Calculated properties

tetragonal PaSn4 [I4/m] | r2SCAN meta-GGA | formation enthalpy: -0.08 eV atom⁻¹
Be4GeTe5 [P3m1] | r2SCAN+rVV10 | formation enthalpy: -0.34 eV atom⁻¹
hexagonal BN | r2SCAN+rVV10 | formation enthalpy: -1.41 eV atom⁻¹; vs measured: formation enthalpy -254.4 kJ/mol, or -1.318 eV/atom (hexagonal, 298 K)
Mg2SnGeN4 [Pmn21] | r2SCAN meta-GGA | formation enthalpy: -0.60 eV atom⁻¹
AgScSe2 [P-3m1] | r2SCAN meta-GGA | formation enthalpy: -1.28 eV atom⁻¹
monoclinic Bi4Sc2In6Ga4O21 [Cm] | r2SCAN meta-GGA | formation enthalpy: -1.92 eV atom⁻¹
Tl2PbVO4 [P21/m] | r2SCAN+U | formation enthalpy: -1.56 eV atom⁻¹
Cs2AlOHF5 [C2/m] | r2SCAN+rVV10 | formation enthalpy: -2.96 eV atom⁻¹